{"formula": "non-crystalline InGaZnO4 carrying 6.9 OH per nm² of surface", "case": "In atom (bonded to 3 C, and to O of the surface) of intact adsorbed InEt3, areal coverage of 0.86 per square nanometer", "xc": "r2SCAN ΔSCF on r2SCAN+rVV10 geometries", "remark": "its lab check passed, but had no case like this; one small patch, and a learned potential made the glass; the surface is metastable, as it has a lower form", "In 3d5/2 CLS relative to the substrate component [eV]": -0.61, "initial-state contribution to the In 3d5/2 core-level shift relative to the substrate peak [eV]": -0.80, "In 3d5/2 XPS shift due to final-state effects, measured from the substrate's own peak [eV]": 0.19}